{"compound": "Si2Cl6 adsorbed on GaN(0001) with NH2 on 3/4 of the top Ga atoms and NH3 on the remaining 1/4", "system": "coverage 0.95 per nm², reacted: split into Si2NH2Cl5 (with NH2 from the surface, unbound) and Cl (on Ga), 1 Si-Cl bond opened", "method": "r²SCAN+rVV10", "remark": "not checked against measurements; the slab has an unscreened polarization field; other products may be lower", "energy change on reactive adsorption of the gas-phase molecule (negative if exothermic) [eV]": -1.61}
{"compound": "amorphous Si3N4 with NH2 and NH surface densities of 4.3 and 4.3 nm⁻²", "system": "etch step (*N)2(*NH)Si(OH) + H2O(g) → (*N)2Si(OH)2···*NH2 (H2O adding across the Si-N back bond (to *NH), with a neighbouring group of the surface as the proton's relay), reactive Si (initial bond lengths to O, N, N, N of 1.64, 1.71, 1.79, 1.86 Å), 1.16 nm² supercell", "method": "r²SCAN+rVV10", "remark": "one patch of a glass that a learned potential made; one site of one small amorphous model; other bonds change too; the surface is metastable, as it has a lower form", "ZPE correction to E_a (adsorbed state → TS) [eV]": -0.04, "ΔE_ZPE of the transition state vs. separated reactants [eV]": 0.06}
{"compound": "m-HfO2", "system": "titanium–zirconium defect pair (Ti_Hf–Zr_Hf), charge -1, spin 1/2, about C1 symmetry, nucleus: Zr with 7 O at 2.03 to 2.29 Å, part of the defect, 3.85 Å from the atom with the most spin", "method": "PBEsol on HSE06 geometries", "remark": "not checked against measurements", "⁹¹Zr quadrupole coupling constant C_Q [MHz]": -29.1}
{"compound": "amorphous In-Ga-Zn-O (In:Ga:Zn = 2:1:1)", "system": "O atom (bonded to 3 In and 1 Ga; 2.69 Å from the defect) at an O vacancy with one H 2.3 Å away (charge -1; as H on metal; the missing O was bonded to 1 In and 2 Ga; the metals nearest to the vacant site are Ga at 1.7 Å, In at 1.7 Å, Ga at 2.2 Å, Zn at 3.2 Å and In at 3.2 Å)", "method": "LAK on r²SCAN geometries", "remark": "such values missed their lab check; a learned potential made the glass; it may ionize in a larger cell; metals trap two of the electrons, and in HSE06 such forms are almost never as stable as charge +1", "C_Q (e²qQ/h) of ¹⁷O [MHz]": 3.27}
{"compound": "alpha-Al2O3", "system": "carbon–silicon defect pair (C_O–Si_Al), charge 0, spin 1/2, about C1 symmetry, nucleus: Al with 5 O at 1.86 to 2.04 Å and 1 C at 2.00 Å, 2.0 Å from the atom with the most spin", "method": "DD-PBE0 on HSE06 geometries", "e²qQ/h of ²⁷Al [MHz]": -11.2, "N↑ − N↓ in the atom's Voronoi cell [electrons]": 0.024}
{"compound": "substitutional Sn at the Σ9 (221)[1-10] symmetric tilt grain boundary of fcc Au", "system": "GB coverage: 1 Sn/(0.51 nm²), loading: tension along the GB normal, T: 0 K, lateral lattice: fixed, bicrystal: 76 sites, min. width: 5.8 Å, GB spacing: 13 Å", "method": "GGA-PBEsol", "remark": "not checked against measurements; usually a few % past an instability", "theoretical strength σ_th (maximum normal stress in tension) [GPa]": 10.2}
{"compound": "C", "space_group": "#227", "system": "substitutional iron impurity, charge +1, spin 1/2, about D2d symmetry, nucleus: Fe with 4 C at 1.75 Å, part of the defect and with the most spin", "method": "HSE06 hybrid DFT", "remark": "transition-metal guests' couplings missed their lab check; the orbital term is left out, and may be large", "⁵⁷Fe isotropic HFC constant [MHz]": -0.10, "anisotropic ⁵⁷Fe hyperfine coupling constant b (A∥ = a + 2b) [MHz]": 21.3}
{"compound": "tetragonal SrTiO3", "space_group": "#140", "system": "titanium-site technetium, net spin moment: 2 μB for charge +1, 3 μB for charge 0", "method": "HSE06 hybrid DFT", "remark": "the carrier changes its orbital on the way; depends on the cell's size; may include a distortion of the host itself; such barriers missed their lab check, and real ones can be far lower", "ΔE_b for electron capture, q = +1 (classical, from potential energy curves along the configuration coordinate) [eV]": 0.15, "non-radiative electron-capture barrier by Marcus theory, starting from charge state +1 [eV]": 0.16, "Marcus activation energy for hole capture by the defect in charge state 0 [eV]": 0.12}
{"compound": "amorphous indium-gallium oxide (1:2 In:Ga)", "system": "O atom (bonded to 3 Ga; 2.28 Å from the defect) at an O vacancy holding two H (charge 0; as two H on metals; the missing O was bonded to 3 Ga; nearest metals Ga at 1.9 Å, Ga at 2.3 Å, Ga at 2.7 Å, Ga at 3.0 Å and Ga at 3.3 Å)", "method": "LAK on r²SCAN geometries", "remark": "such values missed their lab check; a learned potential made the glass; includes a lasting rearrangement of the glass", "C_Q (e²qQ/h) of ¹⁷O [MHz]": 5.33}
{"compound": "h-BN", "system": "magnesium–oxygen defect pair (Mg_B–O_N), at the measured lattice, charge +1, spin 1/2, about Cs symmetry, nucleus: N with 2 B at 1.42 to 1.43 Å and 1 Mg at 1.95 Å, with the most spin, mean of 2 alike", "method": "HSE06 hybrid DFT", "principal component of A(¹⁴N) with the smallest absolute value [MHz]": 21.3, "principal component of A(¹⁴N) with the second-largest magnitude [MHz]": 22.8, "A(¹⁴N) principal value (largest in magnitude) [MHz]": 85.8, "core spin-polarisation contribution to the ¹⁴N Fermi contact term [MHz]": -20.9}
{"compound": "reaction HfH(cyclo[CCHCHCHCH])(NH)Cl* → Hf(cyclo[CCHCHCHCH])(NH)Cl* + H* on Hf/N-terminated HfN(100)", "method": "rev-vdW-DF2", "Hf-H bond length in the transition state (breaking bond) [angstrom]": 3.53, "absolute value of the transition-state imaginary frequency, frozen slab [cm-1]": 171, "q_Bader(ads) at the TS [e]": -1.51, "ZPE correction to the forward barrier [eV]": 0.01}
{"compound": "bare InAs(110) surface", "system": "neutral Si atom on In's site, in-plane supercell area 1.57 nm²", "method": "r²SCAN+rVV10", "average silicon–host bond length in the first atomic layer of the surface [angstrom]": 2.38, "average Si–host bond length for Si in the second atomic layer [angstrom]": 2.39, "average silicon–host bond length (silicon in the third atomic layer) [angstrom]": 2.41, "mean length of the Si atom's bonds to the host in the fourth atomic layer [angstrom]": 2.42, "average Si–host bond length for Si in the sixth atomic layer [angstrom]": 2.43}
{"compound": "amorphous In-Ga oxide (In:Ga = 1:1)", "system": "O atom (neighbours Ga at 1.88 Å (which has 4 O), In at 2.05 Å (4 O), In at 2.13 Å (5 O)), defect-free, quenched sample 7, 1 eV broadening, energy scale calibrated to ZnO's measured peak", "method": "LAK with a full core hole on r²SCAN geometries", "remark": "such values missed their lab check; a learned potential made the glass", "photon energy at which the O K-edge absorption cross section first reaches 0.25 Mb [eV]": 531.81, "O K-edge XAS intensity-weighted average energy (IWAE, 528–548 eV) [eV]": 538.26, "energy position of peak 1 of 2 in the O K-edge X-ray absorption near-edge structure [eV]": 533.5, "E_peak (O K-edge XAS, 2nd of 2 peaks) [eV]": 538.3}
{"compound": "2H-AlN", "system": "magnesium interstitial, uncharged defects, mean over crystal directions", "method": "r²SCAN + T-matrix and Boltzmann transport", "remark": "this method missed its lab check", "lattice contribution to the thermal conductivity at 300 K with 1 × 10¹⁷ defects per cm³ [W m-1 K-1]": 343, "lattice thermal conductivity at 300 K for a defect concentration of 1 × 10¹⁸ cm⁻³ [W m-1 K-1]": 331, "phononic thermal conductivity at 300 K with 1 × 10¹⁹ defects per cubic centimetre [W m-1 K-1]": 259, "κ_latt(300 K) at a defect concentration of 1×10²⁰ cm⁻³ [W m-1 K-1]": 123, "κ_ph (T = 300 K, n_def = 1 × 10²¹ cm⁻³) [W m-1 K-1]": 43.7}
{"compound": "T-phase (P42/nmc) Hf0.5Zr0.5O2 (100) film with 8 layers of metal ions and vacuum on both sides", "system": "(hkl) in the 3.6 × 3.6 × 5.2 Å cell setting, Hf/Zr ordered in alternate planes, 1×2 in-plane supercell, no adsorbates", "method": "r²SCAN+rVV10", "remark": "not checked against measurements; it may have no barrier to the lower form; only metastable", "cation layer 1 effective coordination number (layers numbered from the higher-vacuum-level side)": 5.5, "cation layer 2 effective coordination number (layers numbered from the higher-vacuum-level side)": 6.4, "cation layer 3 effective coordination number (layers numbered from the higher-vacuum-level side)": 7.0, "cation layer 4 effective coordination number (layers numbered from the higher-vacuum-level side)": 6.5, "cation layer 5 effective coordination number (layers numbered from the higher-vacuum-level side)": 6.8, "cation layer 6 effective coordination number (layers numbered from the higher-vacuum-level side)": 6.4}
{"compound": "the third transition state in the aqueous cleavage of the Ge-O bond of Ge(OH)3-OGe(OH)3 (a cluster model of GeO2) by acid hydrolysis with H3O⁺", "system": "1 further explicit water, etchant at 1 mol/L, associative path; at this point: Ge-O breaks and H transfer", "method": "ωB97M-V/SMD//B3LYP-D4", "Wiberg bond index of the Ge–O bond to the leaving group": 0.08, "intrinsic atomic orbital (IAO) charge on the Ge center [e]": 1.80, "IAO partial charge of the leaving oxygen atom [e]": -0.84}